Computed values

TaWS2Se2 (P-6m2) by DFT (LDA) (remark: doubtful: it includes the strain energy of another functional's geometry) → energy of formation -0.93 eV/atom
Zn3SeTe2 (Cm) by DFT (PBE) → energy of formation -0.54 eV/atom